- Mg6ZnFe17O31N in #1: r2SCAN density 4.76 g/cm³, energy above competing phases 10 meV/atom
- Hf2Ta4W7 in #166, pair: Ta W: a learned potential, in random cells that it relaxed and DFT didn't ordering energy by a learned potential, in cells that it relaxed and DFT didn't 137 meV per atom